| compound | symmetry | system | theory | density of electronic states g(E) within roughly 0.4 eV on either side of the Fermi level [states/eV per atom] |
|---|---|---|---|---|
| L12 titanium trialuminide | - | Ag<sub>Ti</sub> defect, 1 of 8 replaced | PBEsol | 0.499 |
| lanthanum nickel gallium silicide (La<sub>2</sub>Ni<sub>4</sub>GaSi<sub>3</sub>) | P-4m2 | Vac<sub>Ni</sub><sup>0</sup> defect (site 3 of 3), 30-atom supercell | TM | 0.706 |
| palladium ditelluride | P-3m1 | Ni<sub>Pd</sub> defect, 1 of 9 replaced | r2SCAN | 0.447 |
| vanadium aluminum carbide MAX phase | P6<sub>3</sub>/mmc | - | PBEsol | 0.543 |